Simulation summary

Calculations on RbPu2Cl7 [Cmmm] with r²SCAN+rVV10 yield a hull distance of 67 meV atom⁻¹, an E$_{coh}$ of 4.17 eV atom⁻¹, a mass per unit volume of 4.23 g cm⁻³ and a SOC-corrected formation energy of -2.408 eV atom⁻¹.